Formula & Case & Method & Remark & Result \\
\hline
protolytic ligand substitution of WCl5(g) with (CH3)3CNH2(g) that produces W((CH3)3CNH)Cl4(g) and releases HCl(g) & - & transition-state theory with Eckart tunneling on ωB97M-V//ωB97X-D3(BJ) & this method missed its lab check on rates; strong spin-orbit coupling is left out & log10 k at 100 °C (high-pressure limit, k in cm³ molecule⁻¹ s⁻¹) -17.2; log10 k at 200 °C (high-pressure limit, k in cm³ molecule⁻¹ s⁻¹) -16.8; log10 k at 300 °C (high-pressure limit, k in cm³ molecule⁻¹ s⁻¹) -16.4; log10 k at 400 °C (high-pressure limit, k in cm³ molecule⁻¹ s⁻¹) -16.2 \\
addition reaction WOCl4 + HI → W(OH)Cl4I in the gas phase & - & transition-state theory with Eckart tunneling on PBE0-D3(BJ)//ωB97X-D3(BJ) & not checked against measurements; may be far slower at low pressure & log10 k at 100 °C (high-pressure limit, k in cm³ molecule⁻¹ s⁻¹) -24.9; log10 k at 200 °C (high-pressure limit, k in cm³ molecule⁻¹ s⁻¹) -22.5; log10 k at 300 °C (high-pressure limit, k in cm³ molecule⁻¹ s⁻¹) -20.9; log10 k at 400 °C (high-pressure limit, k in cm³ molecule⁻¹ s⁻¹) -19.8 \\
gas-phase silylation Ir(MeCp)(cod) + SiH4 → Ir(SiH3)(cod) + MeCpH & MeCpH: 1-methylcyclopentadiene, cod: 1,5-cyclooctadiene & transition-state theory with Eckart tunneling on r²SCAN-D4//ωB97X-D3(BJ) & not checked against measurements; in ωB97M-V at 300 °C it's limited by the products' separation, so only an upper bound & log10 k at 100 °C (high-pressure limit, k in cm³ molecule⁻¹ s⁻¹) -32.2; log10 k at 200 °C (high-pressure limit, k in cm³ molecule⁻¹ s⁻¹) -26.6; log10 k at 300 °C (high-pressure limit, k in cm³ molecule⁻¹ s⁻¹) -23.6; log10 k at 400 °C (high-pressure limit, k in cm³ molecule⁻¹ s⁻¹) -21.9 \\
the gas-phase insertion SiCl4 + SiH2 → SiH2ClSiCl3 & - & transition-state theory with Eckart tunneling on ωB97M-V//ωB97X-D3(BJ) & this method missed its lab check on rates; overstated, as the saddle lies below the reactants; may be far slower at low pressure & log10 k at 100 °C (high-pressure limit, k in cm³ molecule⁻¹ s⁻¹) -13.2; log10 k at 200 °C (high-pressure limit, k in cm³ molecule⁻¹ s⁻¹) -13.2; log10 k at 300 °C (high-pressure limit, k in cm³ molecule⁻¹ s⁻¹) -13.2; log10 k at 400 °C (high-pressure limit, k in cm³ molecule⁻¹ s⁻¹) -13.2 \\
vapor-phase ligand metathesis of SiH2Cl2 with Al(CH3)3 giving SiHCl2CH3 and AlH(CH3)2 & - & transition-state theory with Eckart tunneling on PW6B95-D3(BJ)//ωB97X-D3(BJ) & not checked against measurements & log10 k at 100 °C (high-pressure limit, k in cm³ molecule⁻¹ s⁻¹) -23.5; log10 k at 200 °C (high-pressure limit, k in cm³ molecule⁻¹ s⁻¹) -21.7; log10 k at 300 °C (high-pressure limit, k in cm³ molecule⁻¹ s⁻¹) -20.5; log10 k at 400 °C (high-pressure limit, k in cm³ molecule⁻¹ s⁻¹) -19.7 \\
vapor-phase ligand metathesis of AlF3 with Si2H6 giving AlHF2 and SiH3SiH2F & - & transition-state theory with Eckart tunneling on CCSD(T)//ωB97X-D3(BJ) & not checked against measurements & log10 k at 100 °C (high-pressure limit, k in cm³ molecule⁻¹ s⁻¹) -19.8; log10 k at 200 °C (high-pressure limit, k in cm³ molecule⁻¹ s⁻¹) -18.5; log10 k at 300 °C (high-pressure limit, k in cm³ molecule⁻¹ s⁻¹) -17.7; log10 k at 400 °C (high-pressure limit, k in cm³ molecule⁻¹ s⁻¹) -17.1 \\
gas-phase silylation reaction TaCl5 + SiHCl3 → Ta(SiCl3)Cl4 + HCl & - & transition-state theory with Eckart tunneling on PBE0-D3(BJ)//ωB97X-D3(BJ) & not checked against measurements & log10 k at 100 °C (high-pressure limit, k in cm³ molecule⁻¹ s⁻¹) -33.6; log10 k at 200 °C (high-pressure limit, k in cm³ molecule⁻¹ s⁻¹) -29.7; log10 k at 300 °C (high-pressure limit, k in cm³ molecule⁻¹ s⁻¹) -27.1; log10 k at 400 °C (high-pressure limit, k in cm³ molecule⁻¹ s⁻¹) -25.3 \\
gas-phase reaction Si(OCH3)3(CH2CH2CH3) + SiH3OH → Si(OCH3)2(OSiH3)(CH2CH2CH3) + CH3OH & second reactant: a molecular model of a lone silanol, in its smallest model; surface modeled: silica & transition-state theory with Eckart tunneling on r²SCAN-D4//ωB97X-D3(BJ) & not checked against measurements & log10 k at 100 °C (high-pressure limit, k in cm³ molecule⁻¹ s⁻¹) -25.7; log10 k at 200 °C (high-pressure limit, k in cm³ molecule⁻¹ s⁻¹) -23.7; log10 k at 300 °C (high-pressure limit, k in cm³ molecule⁻¹ s⁻¹) -22.3; log10 k at 400 °C (high-pressure limit, k in cm³ molecule⁻¹ s⁻¹) -21.3 \\
gas-phase formation of SiCl3OCHO and HCl from SiCl4 and HCOOH by protonolysis & - & transition-state theory with Eckart tunneling on ωB97M-V//ωB97X-D3(BJ) & this method missed its lab check on rates & log10 k at 100 °C (high-pressure limit, k in cm³ molecule⁻¹ s⁻¹) -25.5; log10 k at 200 °C (high-pressure limit, k in cm³ molecule⁻¹ s⁻¹) -23.2; log10 k at 300 °C (high-pressure limit, k in cm³ molecule⁻¹ s⁻¹) -21.7; log10 k at 400 °C (high-pressure limit, k in cm³ molecule⁻¹ s⁻¹) -20.6 \\
the gas-phase addition RuO4 + H2 → RuO2(OH)2 & - & transition-state theory with Eckart tunneling on r²SCAN-D4//ωB97X-D3(BJ) & not checked against measurements; may be far slower at low pressure & log10 k at 100 °C (high-pressure limit, k in cm³ molecule⁻¹ s⁻¹) -18.8; log10 k at 200 °C (high-pressure limit, k in cm³ molecule⁻¹ s⁻¹) -17.3; log10 k at 300 °C (high-pressure limit, k in cm³ molecule⁻¹ s⁻¹) -16.3; log10 k at 400 °C (high-pressure limit, k in cm³ molecule⁻¹ s⁻¹) -15.6 \\
the gas-phase abstraction Mo(N(CH3)2)4 + OH → Mo(CH3NCH2)(N(CH3)2)3 + H2O & - & transition-state theory with Eckart tunneling on r²SCAN-D4//ωB97X-D3(BJ) & not checked against measurements; in ωB97M-V at 300 °C it's limited by collisions, so only an upper bound; spin-contaminated; part of the path wasn't followed, so the barrier may be higher; overstated, as the saddle lies below the reactants & log10 k at 100 °C (high-pressure limit, k in cm³ molecule⁻¹ s⁻¹) -9.3; log10 k at 200 °C (high-pressure limit, k in cm³ molecule⁻¹ s⁻¹) -9.2; log10 k at 300 °C (high-pressure limit, k in cm³ molecule⁻¹ s⁻¹) -9.2; log10 k at 400 °C (high-pressure limit, k in cm³ molecule⁻¹ s⁻¹) -9.1 \\
MoOF4 + CH3 → MoOF3 + CH3F (abstraction, gas phase) & - & transition-state theory with Eckart tunneling on ωB97M-V//ωB97X-D3(BJ) & not checked against measurements & log10 k at 100 °C (high-pressure limit, k in cm³ molecule⁻¹ s⁻¹) -18.2; log10 k at 200 °C (high-pressure limit, k in cm³ molecule⁻¹ s⁻¹) -16.9; log10 k at 300 °C (high-pressure limit, k in cm³ molecule⁻¹ s⁻¹) -16.1; log10 k at 400 °C (high-pressure limit, k in cm³ molecule⁻¹ s⁻¹) -15.5 \\
the gas-phase protolysis InCp + HCOOH → In(HCOO) + CpH & - & transition-state theory with Eckart tunneling on ωB97M-V//ωB97X-D3(BJ) & this method missed its lab check on rates & log10 k at 100 °C (high-pressure limit, k in cm³ molecule⁻¹ s⁻¹) -20.7; log10 k at 200 °C (high-pressure limit, k in cm³ molecule⁻¹ s⁻¹) -19.4; log10 k at 300 °C (high-pressure limit, k in cm³ molecule⁻¹ s⁻¹) -18.4; log10 k at 400 °C (high-pressure limit, k in cm³ molecule⁻¹ s⁻¹) -17.7 \\
vapor-phase conversion of CuI into CuH(NH2)I via NH3 oxidative addition & - & transition-state theory with Eckart tunneling on ωB97M-V//ωB97X-D3(BJ) & this method missed its lab check on rates; needs a change of spin, so may be far slower; may be far slower at low pressure; the pair may be trapped as a complex; a path in another spin may be far faster & log₁₀ k∞ at 100 °C (triplet PES, k∞ in cm³ molec⁻¹ s⁻¹) -51.8; log₁₀ k∞ at 200 °C (triplet PES, k∞ in cm³ molec⁻¹ s⁻¹) -43.5; log₁₀ k∞ at 300 °C (triplet PES, k∞ in cm³ molec⁻¹ s⁻¹) -37.9; log₁₀ k∞ at 400 °C (triplet PES, k∞ in cm³ molec⁻¹ s⁻¹) -34.0 \\
vapor-phase ligand metathesis of RhH(CO)4 with SiH2Cl2 giving RhCl(CO)4 and SiH3Cl & - & transition-state theory with Eckart tunneling on ωB97M-V//ωB97X-D3(BJ) & not checked against measurements; part of the path wasn't followed, so the barrier may be higher & log10 k at 100 °C (high-pressure limit, k in cm³ molecule⁻¹ s⁻¹) -33.9; log10 k at 200 °C (high-pressure limit, k in cm³ molecule⁻¹ s⁻¹) -29.8; log10 k at 300 °C (high-pressure limit, k in cm³ molecule⁻¹ s⁻¹) -27.1; log10 k at 400 °C (high-pressure limit, k in cm³ molecule⁻¹ s⁻¹) -25.1 \\
the gas-phase protolysis In(CH3)3 + HI → In(CH3)2I + CH4 & - & transition-state theory with Eckart tunneling on r²SCAN-D4//ωB97X-D3(BJ) & the same calculation in ωB97M-V missed its lab check on rates & log10 k at 100 °C (high-pressure limit, k in cm³ molecule⁻¹ s⁻¹) -12.8; log10 k at 200 °C (high-pressure limit, k in cm³ molecule⁻¹ s⁻¹) -13.0; log10 k at 300 °C (high-pressure limit, k in cm³ molecule⁻¹ s⁻¹) -13.0; log10 k at 400 °C (high-pressure limit, k in cm³ molecule⁻¹ s⁻¹) -13.1 \\